At the DD-RSH-CAM level, half-Heusler NbFeBi [F-43m] shows a calculated band gap of 1.14 eV.
According to HSEsol, HfZrNbN2 [R3m] has a calculated band gap of 0.00 eV.
At the HSE06 level, trigonal InGaNBi [P3m1, No. 156] shows a calculated band gap of 0.00 eV.
According to DD-r2SCANH, monoclinic Al4SiGe3P4 [Cm, No. 8] (-1% isotropic strain within the (001) plane) has a calculated band gap of 1.35 eV.
According to r2SCAN, zinc-blende CdTe (at p = 1 GPa) has a calculated band gap of 1.23 eV. As measured, CdTe (F-43m) at ambient pressure has a band gap of 1.47 eV (300 K).
According to HSE06, tetragonal PbO [I4/m, No. 87] (applied [100]–[001] shear of +2.4%) (remark: doubtful: the k-points may have missed a band edge, or a crossing of bands) has a calculated band gap of 2.09 eV. As measured, unstrained PbO (α, P4/nmm) has a band gap of 1.96 eV (direct).
According to evGW0@r2SCAN, Na3H2F [I4/mmm] has a calculated band gap of 7.42 eV.
At the HSEsol level, orthorhombic B4P3Sb [Amm2, No. 38] (uniaxial [001] strain of +1.5%) shows a calculated band gap of 0.89 eV.
According to r2SCAN, tetragonal Cu2CdSnTe4 [I-42m, No. 121] (uniaxial [100] strain of +0.75%) has a calculated band gap of 0.14 eV.
According to PBEsol, Mo4GaGe [P4/mmm] has a calculated band gap of 0.00 eV.
According to HSE06, Ba2YAu5S6 [C2/m] (on the lattice of Ba2YAg5S6) has a calculated band gap of 1.44 eV.
At the HSE06 level, tetragonal V2Tl [I4/mmm, No. 139] (fixed Nb2Tl cell) shows a calculated band gap of 0.00 eV.
At the TASK level, orthorhombic MgSn3O4 [Pmm2, No. 25] shows a calculated band gap of 1.33 eV.
According to HISS, monoclinic AuGaSeTe [Cc, No. 9] has a calculated band gap of 0.89 eV.
According to r2SCAN, monoclinic ZnIn2O2Se2 [C2, No. 5] has a calculated band gap of 0.17 eV.
At the HSE06 level, orthorhombic InBiO4 [Cmcm, No. 63] shows a calculated band gap of 1.62 eV.